When a neutral Li interstitial in H2MnAsO5 [C2/c] (36-atom cell, from the pure elements) is calculated with PBEsol (remark: not the ground state), the defect formation energy is -1.96 eV.
When a (010) slab of Ga4Se3Te3 [Cm] (8.1 Å thick film) is calculated with PBEsol, the ionization energy is 5.38 eV.